Computed values

r²SCAN ΔSCF on r²SCAN+rVV10 geometries predicts that a surface C atom (bonded to 3 H, and to N of the adsorbate; 2.1 Å above the adsorbate-free surface's top heavy atom) beside reacted SiMe3(NMe2) (split into C3H9Si (on O) and C3H9N (with CH3 from the slab, with no bond to the surface)) on α-cristobalite SiO2(101) with 4.9 OCH3 per nm² (coverage 0.61 per nm²) (remark: its lab check passed, but had no case like this; other products may be lower) has a C 1s BE (vs. E_vac of the adsorbate-free surface, one-point calibration to experiment) of 290.34 eV.

HSE06 ΔSCF on r²SCAN+rVV10 geometries gives a C atom (in a molecule with no bond to the surface; bonded to 2 H, N and C; one of 4 alike) of intact adsorbed SiH2(NEt2)2 on β-Si3N4(0001) slab terminated by 6.0 NH2 and 6.0 NH per square nanometer of surface (coverage 0.67 × 10¹⁴ cm⁻²) (remark: its lab check passed, but had no case like this) a C 1s BE (vs. E_vac of the adsorbate-free surface, one-point calibration to experiment) of 290.07 eV.